crystal & space group & functional & calculated minimum direct energy gap [eV] \\
\hline
BaMg$_2$SbBi & P3m1, no. 156 & WC & 1.031 \\